Q: What does ωB97M-V/SMD//B3LYP-D4 give for HF2⁻-induced Ge–Ge cleavage of Ge(OH)2F-GeH3 in water (cluster model for Ge) (3 further explicit waters, etchant at 1 mol/L, an alternative to the lowest path found, associative path) (remark: this method missed its lab check; the vibrations don't confirm a saddle; ωB97M-V's barriers for Ge and SiGe are far above those from measured etch rates)?
A: The overall free-energy barrier ΔG‡ (25 °C, largest climb from the reactants or any earlier minimum) is 141.4 kJ mol⁻¹.

Task: estimate the rev-vdW-DF2 result for AlHF2* → AlHF* + F* on Al/Ru-terminated RuAl(110) (remark: this method puts whole depositions too far uphill).
Answer: reaction energy with each species adsorbed separately 0.51 eV

Q: What does transition-state theory with Eckart tunneling on ωB97M-V//ωB97X-D3(BJ) give for the reaction of RuOF4 with H2O2 to form RuO(OOH)F3 and HF in the gas phase (remark: this method missed its lab check on rates)?
A: The decadic logarithm of the reaction rate constant in cm³ per molecule per second at 100 °C in the high-pressure limit is -15.2, the decadic logarithm of the reaction rate constant in cm³ per molecule per second at 200 °C in the high-pressure limit is -15.0, the decadic logarithm of the reaction rate constant in cm³ per molecule per second at 300 °C in the high-pressure limit is -14.8 and the decadic logarithm of the reaction rate constant in cm³ per molecule per second at 400 °C in the high-pressure limit is -14.6.

Task: estimate the PBEsol ΔSCF on r2SCAN+rVV10 geometries result for an In atom (bonded to 2 C, and to F of the surface) of intact adsorbed InMe3 on monoclinic HfO2 (-111) surface after fluorination (18.3 × 10¹⁴ F atoms/cm²) (coverage 0.76 per nm²) (remark: its lab check passed, but had no case like this; the surface is metastable, as it has a lower form; partly dissociated, with a bond stretched by over 18%; its calibration, in a metal, may not carry over; at best metastable, as a reacted form is lower; a bond of the surface opens).
Answer: In 3d5/2 binding energy (referenced to the vacuum level of the adsorbate-free surface, calibrated to one measured line) 452.05 eV

Task: estimate the CCSD(T)//ωB97X-D3(BJ) result for the gas-phase dissociation BMe2(SiMe3) → BMe(SiMe3) + CH3 (remark: not checked against measurements).
Answer: bond dissociation energy (BDE) at 0 K 4.21 eV

Q: What does RPBE on rescaled rev-vdW-DF2 geometries give for near-surface N out-diffusion in C54-TiSi2(111) (Si-terminated) (axes a < b < c, the most weakly bound atom of an adsorbed layer of 4.4 N atoms/nm² (3 per cell), with the others left on the surface, from its most stable site 2.15 to 4.3 Å deep to that up to 2.15 Å deep) (remark: not checked against measurements; the clean surface is partly reconstructed; a lower route may have been missed; not the effective barrier, as the route passes a lower minimum that would trap the atom)?
A: The E_TS − E_IS without zero-point energy is 0.56 eV.

Q: What does rev-vdW-DF2 give for Co(CO)4 on Co/Si-terminated CoSi(100) with 12.8 preadsorbed H atoms/nm² (1.17 nm² cell) (remark: the layer rearranges into a higher form than its reference, and a lower one may exist; it may split as it lands)?
A: The length of the longest C-O bond within the adsorbed species is 1.28 angstrom.

Q: What does r2SCAN+rVV10 give for an N atom (bonded to 2 C and Si, and to Pd of the surface; one of 2 alike) of intact adsorbed SiMe2(NMe2)2 on bare Pd(111) slab (coverage 0.95 per nm²)?
A: The bond length d(N-C) is 1.48 angstrom, the bond length d(N-Si) is 1.79 angstrom, the adsorbate–surface N–Pd bond length is 2.28 angstrom and the height h above the top non-H atom of the adsorbate-free slab is 2.4 angstrom.